Calculated properties

Crystal; Symmetry; System; Functional; Result
tetragonal Ag4TiTe4; #121; 300 K; r2SCAN+rVV10; "κ_ph 0.62 W m⁻¹ K⁻¹; lattice thermal conductivity without isotope scattering 0.62 W m⁻¹ K⁻¹; lattice contribution to the thermal conductivity with 100 nm grains 0.44 W m⁻¹ K⁻¹; thermal diffusivity α (lattice only) 0.44 mm²/s; volumetric heat capacity at constant volume 1.39 MJ/(m³ K); anharmonic linewidth/frequency (heat-capacity-weighted, %) 5.2"
monoclinic PbCo2(HPO3)3; #8; -; r2SCAN+U; ΔH_f -1.7 eV/atom